Calculated properties

r2SCAN meta-GGA run on Pd₈As₂Te (C2/m, no. 12) finished: density = 10.56 g/cm^3, formation energy with respect to competing phases = 24 meV per atom, cohesive energy per atom = 4.04 eV atom⁻¹, N(E_F) = 0.39 per eV per atom
r2SCAN meta-GGA run on Y₄CoGa₁₂ (Im3̄m, no. 229) finished: density = 6.73 g/cm^3, formation energy with respect to competing phases = 29 meV per atom, cohesive energy per atom = 3.82 eV atom⁻¹, N(E_F) = 0.27 per eV per atom
r2SCAN meta-GGA run on YPd₆Ga₄ (P6̄m2, no. 187) finished: density = 9.38 g/cm^3, formation energy with respect to competing phases = -25 meV per atom, cohesive energy per atom = 4.43 eV atom⁻¹, N(E_F) = 0.50 per eV per atom
r2SCAN meta-GGA run on Au2TlBi2 (C2/m) finished: density = 12.19 g/cm^3, formation energy with respect to competing phases = 4 meV per atom, cohesive energy per atom = 2.73 eV atom⁻¹, N(E_F) = 0.25 per eV per atom
r2SCAN meta-GGA run on Ba₃SeO₆ (R3̄, no. 148) finished: density = 6.15 g/cm^3, formation energy with respect to competing phases = 2 meV per atom, cohesive energy per atom = 4.79 eV atom⁻¹
r2SCAN+U run on Ca₃Fe₂Re₂O₁₂ (P1, no. 1) finished: density = 5.83 g/cm^3, formation energy with respect to competing phases = 29 meV per atom
GGA-PBEsol run on LiCu₃ (I4/mmm, no. 139) finished: density = 7.19 g/cm^3, formation energy with respect to competing phases = 10 meV per atom, N(E_F) = 0.30 per eV per atom
r2SCAN meta-GGA run on CaTi₃O (Cmcm, no. 63) finished: density = 3.57 g/cm^3, formation energy with respect to competing phases = 319 meV per atom, cohesive energy per atom = 4.76 eV atom⁻¹, N(E_F) = 0.59 per eV per atom
r2SCAN meta-GGA run on Cu2MgSnSe4 (I-42m) finished: density = 5.07 g/cm^3, formation energy with respect to competing phases = 20 meV per atom, cohesive energy per atom = 3.47 eV atom⁻¹ [measured: density 5.197 g/cm³ (tetragonal, X-ray density)]
r2SCAN meta-GGA run on LiYZn₁₇ (R3m, no. 160) finished: density = 6.89 g/cm^3, formation energy with respect to competing phases = 22 meV per atom, cohesive energy per atom = 1.79 eV atom⁻¹, N(E_F) = 0.26 per eV per atom
r2SCAN meta-GGA run on Co₄ZnGa₁₁ (P2/m, no. 10) finished: density = 7.28 g/cm^3, formation energy with respect to competing phases = 0 meV per atom, cohesive energy per atom = 3.42 eV atom⁻¹, N(E_F) = 0.35 per eV per atom
r2SCAN meta-GGA run on mercury(II) tellurite (HgTeO₃) (P1̄, no. 2) finished: density = 7.86 g/cm^3, formation energy with respect to competing phases = 12 meV per atom, cohesive energy per atom = 3.08 eV atom⁻¹ [measured: HgTeO3 (phase not stated): density 7.66 g/cm³]
r2SCAN meta-GGA run on Ac₂Sb₃O₉H₃ (Pnma, no. 62) finished: density = 6.49 g/cm^3, formation energy with respect to competing phases = 319 meV per atom, cohesive energy per atom = 4.52 eV atom⁻¹
r2SCAN meta-GGA run on Zr₃C₂ (R3̄m, no. 166) finished: density = 6.29 g/cm^3, formation energy with respect to competing phases = 33 meV per atom, cohesive energy per atom = 7.31 eV atom⁻¹, N(E_F) = 0.42 per eV per atom
r2SCAN meta-GGA run on Y₂MgCu₂ (P4/mbm, no. 127) finished: density = 5.07 g/cm^3, formation energy with respect to competing phases = -13 meV per atom, cohesive energy per atom = 3.78 eV atom⁻¹, N(E_F) = 1.07 per eV per atom
r2SCAN meta-GGA run on YRuSn₂ (Cmcm, no. 63) finished: density = 8.20 g/cm^3, formation energy with respect to competing phases = -21 meV per atom, cohesive energy per atom = 4.79 eV atom⁻¹, N(E_F) = 0.38 per eV per atom
r2SCAN meta-GGA run on HfTi3N (C2/m) finished: density = 7.08 g/cm^3, formation energy with respect to competing phases = 134 meV per atom, cohesive energy per atom = 5.80 eV atom⁻¹, N(E_F) = 0.93 per eV per atom
r2SCAN+rVV10 run on Ba₄ZrN₄ (P1̄, no. 2) finished: density = 5.80 g/cm^3, cohesive energy per atom = 4.86 eV atom⁻¹
HSE06 hybrid DFT run on CsSmSiS4 (P212121) finished: density = 3.70 g/cm^3, formation energy with respect to competing phases = -50 meV per atom [measured: CsSmSiS4 (orthorhombic): density 3.814 g/cm³ (single crystal, X-ray density)]
r2SCAN meta-GGA run on Ce₂Co₁₂Si₇ (P6̄, no. 174) finished: density = 7.45 g/cm^3, formation energy with respect to competing phases = 31 meV per atom, cohesive energy per atom = 5.08 eV atom⁻¹, N(E_F) = 0.54 per eV per atom
r2SCAN meta-GGA run on Rh2AuSn4 (C2/m) finished: density = 10.03 g/cm^3, formation energy with respect to competing phases = 25 meV per atom, cohesive energy per atom = 4.25 eV atom⁻¹, N(E_F) = 0.39 per eV per atom
r2SCAN meta-GGA run on CsMn₂P₂ (I4/mmm, no. 139) finished: density = 4.16 g/cm^3, formation energy with respect to competing phases = -27 meV per atom, cohesive energy per atom = 3.46 eV atom⁻¹, N(E_F) = 0.76 per eV per atom
r2SCAN meta-GGA run on HfCu2Si2 (I4/mmm) finished: density = 8.57 g/cm^3, formation energy with respect to competing phases = 21 meV per atom, cohesive energy per atom = 5.09 eV atom⁻¹, N(E_F) = 0.21 per eV per atom
r2SCAN meta-GGA run on Ti₂WO₆ (P3̄1m, no. 162) finished: density = 6.62 g/cm^3, formation energy with respect to competing phases = 102 meV per atom, cohesive energy per atom = 6.64 eV atom⁻¹, N(E_F) = 0.27 per eV per atom
r2SCAN meta-GGA run on CaAgZn (C2/m, no. 12) finished: density = 5.41 g/cm^3, formation energy with respect to competing phases = 3 meV per atom, cohesive energy per atom = 2.44 eV atom⁻¹, N(E_F) = 0.54 per eV per atom
r2SCAN0 run on Sc8SnSi7O28 (Cm) finished: density = 3.63 g/cm^3, formation energy with respect to competing phases = 37 meV per atom
r2SCAN+rVV10 run on Hg3TeI4 (Cc) finished: density = 6.56 g/cm^3, formation energy with respect to competing phases = 17 meV per atom, cohesive energy per atom = 1.61 eV atom⁻¹ [measured: Hg3TeI4 (cubic, F-43m): density 7.03 g/cm³ (experimental; cation-deficient cell Hg2.48Te0.8I3.2)]
r2SCAN+rVV10 run on Ba2Ag2Se3 (C2/m) finished: density = 6.14 g/cm^3, formation energy with respect to competing phases = 24 meV per atom, cohesive energy per atom = 4.09 eV atom⁻¹
r2SCAN meta-GGA run on MgZn₂P₂ (P3̄m1, no. 164) finished: density = 4.17 g/cm^3, formation energy with respect to competing phases = -28 meV per atom, cohesive energy per atom = 2.77 eV atom⁻¹
r2SCAN meta-GGA run on Dy₂Rh₆B (Fm3̄m, no. 225) finished: density = 11.71 g/cm^3, formation energy with respect to competing phases = -44 meV per atom, N(E_F) = 0.62 per eV per atom
HSE06 hybrid DFT run on white tin (tin) finished: density = 7.23 g/cm^3 [measured: density 7298 kg/m³ (white, 293 K)]
r2SCAN+rVV10 run on Pb₁₅NbTe₂₄ (P1, no. 1) finished: density = 7.74 g/cm^3, formation energy with respect to competing phases = 124 meV per atom, cohesive energy per atom = 3.13 eV atom⁻¹